DFT results

When CoH(PF3)2* dissociation into CoH(PF3)* and PF3* on the Co/Si-terminated CoSi2(110) surface is calculated with rev-vdW-DF2, the breaking Co-P bond distance at the TS is 2.15 Å, the imaginary frequency of the transition state (magnitude, rigid slab) is 66 1/cm, the net Bader charge on the adsorbate in the activated complex is -0.47 e and the change in forward activation energy on including zero-point energy is -0.04 eV.